Task: estimate the r2SCAN meta-GGA result for the bound F–vacancy pair, with the vacancy on the Ti site, in TiSi₂ (titanium disilicide) (Fddd, #70) (F neighbouring 1 Si and 1 Ti, vacancy creation included, F from HF precursor giving off H₂, Ti removed to its elemental phase) (remark: not checked against measurements).
Answer: solution energy E_sol excluding zero-point energy 5.02 eV and zero-point-corrected energy of solution ΔE_sol 4.96 eV

Q: What does r2SCAN+rVV10 on rescaled r2SCAN geometries give for an interstitial B atom in Ni₃Al (trinickel aluminide) (Pm3̄m, #221) (lowest-energy site, B coordinated by 6 Ni, relative to α-rhombohedral B) (remark: not checked against measurements; run without spin, though r2SCAN would give the crystal moments)?
A: The solution energy E_sol excluding zero-point energy is -0.84 eV.

Q: What does RPBE on r2SCAN geometries give for an interstitial Zn atom in HfN (hafnium nitride) (Fm3̄m, #225) (remark: not checked against measurements; it pushes an atom of N off its site)?
A: The Zn defect formation energy (reference: elemental bulk Zn) is 7.92 eV.

Q: What does optB86b-vdW on r2SCAN geometries give for an interstitial Ag atom in TiN (titanium nitride) (Fm3̄m, #225) (remark: not checked against measurements)?
A: The Ag defect formation energy (reference: elemental bulk Ag) is 12.42 eV.

Task: estimate the r2SCAN meta-GGA result for interstitial O in Al3Sc (Pm-3m) (most stable site, O next to 3 Al and 1 Sc, O taken from H2O with release of H2) (remark: not checked against measurements).
Answer: solution energy E_sol excluding zero-point energy -0.58 eV and zero-point-corrected energy of solution ΔE_sol -0.79 eV

Task: estimate the HSE06 on r2SCAN geometries result for an extra Na atom in organosilicate glass (SiCOH) with one methyl group to each Si (charge 0, mean over cells' lowest sites) (remark: not checked against measurements; the glass is a bond-switching model).
Answer: solution energy relative to a free Na atom 0.11 eV

Task: estimate the r2SCAN+rVV10 on rescaled r2SCAN geometries result for an interstitial H atom in MoC (molybdenum monocarbide) (P6̄m2, #187) (energetically preferred site, H with 3 Mo and 6 C neighbors, referenced to H₂ gas) (remark: not checked against measurements).
Answer: solution energy E_sol excluding zero-point energy 0.53 eV and ΔE_sol (with r2SCAN ZPE correction) 0.67 eV

Task: estimate the PBE0-D3(BJ) on r2SCAN+rVV10 geometries result for one CO2 molecule in porous low-k organosilicate glass (SiCOH) with two methyl groups per three Si atoms (simulated as Si₂₇C₁₈O₄₅H₅₄) (lowest-energy site in one cell, centered 2.99 Å from the nearest atom of the pristine glass, shortest contact O–H 2.53 Å) (remark: not checked against measurements; the glass is a bond-switching model).
Answer: solution energy (relative to the free gas, negative if bound) -0.42 eV

Q: What does PBEsol on r2SCAN geometries give for an extra Mg atom in amorphous Ta36Si14N50 (relaxed from the largest voids, mean over sites) (remark: not checked against measurements; a learned potential made the glass; the glass settled further at some sites)?
A: The solution energy with respect to elemental bulk Mg is -1.01 eV.

Task: estimate the r2SCAN on r2SCAN+rVV10 geometries result for one triplet O2 molecule in normal-density amorphous SiO₂ generated by bond switching (min.-energy site, 1 cell, d(center–nearest atom) = 3.15 Å in pristine glass, min. contact d(O···O) = 3.14 Å) (remark: not checked against measurements; the glass is a bond-switching model; the search can miss sites where the gas takes an electron or reacts).
Answer: solution energy (relative to the free gas, negative if bound) -0.10 eV

Q: What does PBEsol on r2SCAN geometries give for a Sn atom occupying a Cu lattice site in CuAl₂ (copper dialuminide) (I4/mcm, #140) (remark: not checked against measurements)?
A: The E_sol(Sn), μ_Sn = E_bulk(Sn), μ_Cu = E_bulk(Cu) is 2.01 eV.

Q: What does r2SCAN+rVV10 give for one H2 molecule in amorphous SiN:H containing 20 at.% hydrogen (modeled as Si₄₄N₆₂H₂₆) (min.-energy site, 1 cell, d(center–nearest atom) = 2.37 Å in pristine glass, min. contact d(H···H) = 2.38 Å) (remark: not checked against measurements; the glass is a bond-switching model)?
A: The solution energy (relative to the free gas, negative if bound) is -0.16 eV and the zero-point energy correction to the solution energy is 0.06 eV.

Task: estimate the DD-PBE0 on r2SCAN geometries result for one Cu interstitial in carbon-doped oxide (SiCOH) with a methyl-to-Si ratio of 1/3 (charge state +1, EF at midgap, averaged over the lowest-energy site of each cell) (remark: not checked against measurements; the glass is a bond-switching model).
Answer: solution energy relative to a free Cu atom -1.77 eV

Q: What does r2SCAN+rVV10 on r2SCAN geometries give for one additional Zn atom in an amorphous SiO₂ network carrying one OH group per six Si atoms (in the 0 charge state, mean over the most stable site of each cell) (remark: not checked against measurements; the glass is a bond-switching model)?
A: The solution energy with respect to elemental bulk Zn is 0.51 eV and the solution energy relative to a free Zn atom is -1.17 eV.

Task: estimate the r2SCAN+rVV10 on r2SCAN geometries result for In_i in a-SiCN:H ([H] = 39 at.%) (in the 0 charge state, mean over the most stable site of each cell) (remark: not checked against measurements; the glass is a bond-switching model).
Answer: solution energy with respect to elemental bulk In 1.57 eV and solution energy relative to a free In atom -1.07 eV

Task: estimate the RPBE on r2SCAN geometries result for a single interstitial Cu atom in a-Ti₄₂C₁₇N₄₁ (geometry-optimized from the largest cavities, site average) (remark: not checked against measurements; a learned potential made the glass).
Answer: solution energy with respect to elemental bulk Cu 0.82 eV